DFT results

Mg1 Pt2 Sc2 in No. 127, neutral missing Sc atom, supercell size: 30 atoms | r²SCAN | density of states within about 0.4 eV of the Fermi level 0.642 states/eV per atom
Bi1 Ni2 Sc4 Zr1 in No. 69, Sn at the Bi position, 1-in-4 replacement | optPBE-vdW | density of states within about 0.4 eV of the Fermi level 1.132 states/eV per atom
orthorhombic CaVO3 (100) surface, slab thickness = 5.3 Å | r2SCAN+D3(BJ) | density of states within about 0.4 eV of the Fermi level 0.398 states/eV per atom
As2 Pd7 Te2 Zn1 in No. 139, Bi at the As position, 1-in-4 replacement | r²SCAN | density of states within about 0.4 eV of the Fermi level 0.394 states/eV per atom
9M-BaIrO3, Sn at the Ir position (site 2 of 4), 1-in-6 replacement | SOGGA | density of states within about 0.4 eV of the Fermi level 0.434 states/eV per atom | spin polarisation near the Fermi level -13.08 % | net spin moment of the cell 2.402 μB | largest spin moment on one atom 0.386 μB
ZnGa3Al12 in P4/mmm | HSE06 (remark: doubtful) | density of states within about 0.4 eV of the Fermi level 0.378 states/eV per atom
Fe5 Mn3 Nb8 in No. 221 | HISS | density of states within about 0.4 eV of the Fermi level 0.430 states/eV per atom | spin polarisation near the Fermi level 10.45 % | largest spin moment on one atom 3.444 μB
Ag1 Pd2 Sc2 in No. 127, neutral interstitial B, supercell size: 30 atoms | GGA-PBEsol | density of states within about 0.4 eV of the Fermi level 0.615 states/eV per atom
C3 N1 S4 Y8 in No. 166, P at the S position (site 2 of 2), 1-in-8 replacement | r²SCAN | density of states within about 0.4 eV of the Fermi level 0.099 states/eV per atom
Ag6 Ba1 In6 in No. 12, neutral Ba-on-In antisite (site 1 of 3), supercell size: 26 atoms | r2SCAN+SOC | density of states within about 0.4 eV of the Fermi level 0.343 states/eV per atom
Co1 Ge1 Ti1 in No. 157, Ru at the Ge position (next to 3 Co and 6 Ti), 1-in-9 replacement | HSE06 | density of states within about 0.4 eV of the Fermi level 0.307 states/eV per atom | spin polarisation near the Fermi level 14.46 % | net spin moment of the cell 14.23 μB | largest spin moment on one atom 1.822 μB
LaPtSn in P31m | HISS | density of states within about 0.4 eV of the Fermi level 0.228 states/eV per atom
La4PtSeS2 in P2/m | optB88-vdW | density of states within about 0.4 eV of the Fermi level 0.609 states/eV per atom
MoAl5 in R-3c, Ga substituting for Al (next to 9 Al and 3 Mo), 1 in 40 | GGA-PBEsol | density of states within about 0.4 eV of the Fermi level 0.259 states/eV per atom
Hf2Pd in Fd-3m, neutral Pd interstitial, 24-atom cell | vdW-DF | density of states within about 0.4 eV of the Fermi level 1.035 states/eV per atom
Mo4 Si3 Ta1 in No. 15, neutral Mo-on-Ta antisite, supercell size: 32 atoms | HSE06 | density of states within about 0.4 eV of the Fermi level 0.482 states/eV per atom